{"formula": "Mg12RhZn6", "sg": "R-3", "xc": "DFT (r2SCAN)", "width of hyperbolic range [eV]": 0.00, "mean interband ε2 from 800 to 2500 nm": 71}